Calculated properties

formula; symmetry; system; theory; result
Ca4S3; R-3m; (10-11) surface, 3.4 Å film; LDA; average DOS within approximately ±0.2 eV of the Fermi level 0.499 states/eV per atom
Mg₃Y₃RhAgCu; P3, no. 143; neutral Mg-site vacancy (VMg), 27-atom supercell, elemental reference states; PET-MAD-S 1.6 (machine-learned potential); E_form 1.47 eV
Nb₃Si₂; P4/mbm, no. 127; Li at the Si position (LiSi), 4.17% Li doping; r2SCAN; "unit-cell edge length a 6.740 Å; unit cell dimension c 3.491 Å; average distance from the dopant site to its 9 nearest neighbors 2.650 Å; volume change per atom -0.175 %"
Ba₂Au₃Si; Pmm2, no. 25; neutral C interstitial (Cᵢ), 24 atoms per supercell; MS-PBEl; average DOS within approximately ±0.4 eV of the Fermi level 0.459 states/eV per atom